First-principles data

DFT-r2SCAN predicts that intermetallic BaNiZn2 (Cmcm) has a Ba 5p electron count per atom (filled states) of 6.0, a centroid of the occupied Ba 5p PDOS (EF = 0) of -13.96 eV, a Ni 3d electron count per atom (filled states) of 9.2, a centroid of the occupied Ni 3d PDOS (EF = 0) of -1.58 eV, a Zn 3d electron count per atom (filled states) of 10 and a centroid of the occupied Zn 3d PDOS (EF = 0) of -7.33 eV.